DFT results

Formula & Case & Method & Remark & Result \\
\hline
CHCCHCHCHCC on the (100) surface of rhodium & - & RPBE//rev-vdW-DF2 & the same calculation in rev-vdW-DF2 missed its lab check & formation energy (against CH4(g) and H2(g)) 8.57 eV \\
CH2C(O)CCO adsorbed on Ir(211) precovered with 3.7 O per nm² & 1.09 nm² cell & RPBE//rev-vdW-DF2 & the same calculation in rev-vdW-DF2 missed its lab check on clean surfaces & formation energy (against CH4(g), H2O(g) and H2(g)) 7.50 eV; change in adsorption energy from the clean surface (positive if weaker) 1.09 eV \\
CH2 adsorbed on Ru(0001) precovered with 1.9 (MeCp) per nm² & 1.59 nm² cell & optB88-vdW//rev-vdW-DF2 & the same calculation in rev-vdW-DF2 missed its lab check on clean surfaces & formation energy (against CH4(g) and H2(g)) 0.59 eV \\
Al(CH3)2ClI on η2-CuAl(001) with mixed Al/Cu termination (cell axes ordered b < c < a) & - & optB88-vdW//rev-vdW-DF2 & the same calculation in rev-vdW-DF2 missed its lab check & formation energy (against Al(s), CH4(g), HCl(g), HI(g) and H2(g)) -3.43 eV \\